First-principles data

VWC (P3m1) by SevenNet-l3i5 (machine-learned potential) (remark: without LO-TO splitting) => highest Γ-point phonon frequency 575 cm⁻¹
CuMg (Pm-3m), +1.5% shear strain between [001] and [110] by DFT-r2SCAN (remark: without LO-TO splitting) => highest Γ-point phonon frequency 249 cm⁻¹
delta1-MoN, +2% [1-100] uniaxial strain, lateral dimensions fixed by DFT-r2SCAN (remark: without LO-TO splitting) => highest Γ-point phonon frequency 483 cm⁻¹
RbBiF4 (R-3m), with the lattice vectors of KBiF4 by DFT (LDA) (remark: without LO-TO splitting) => highest Γ-point phonon frequency 468 cm⁻¹
PtSe2, sheet by DFT-PBEsol (remark: without LO-TO splitting) => highest Γ-point phonon frequency 231 cm⁻¹
Be4Se3S (P-43m), -1% equibiaxial strain in (111) by PET-OMat-S (machine-learned potential) (remark: without LO-TO splitting) => highest Γ-point phonon frequency 621 cm⁻¹
Li3Pb (Fm-3m) by DFT-PBE (remark: without LO-TO splitting) => highest Γ-point phonon frequency 335 cm⁻¹
Pt2GeSi (P21/m) by PET-OMat-S (machine-learned potential) (remark: without LO-TO splitting) => highest Γ-point phonon frequency 375 cm⁻¹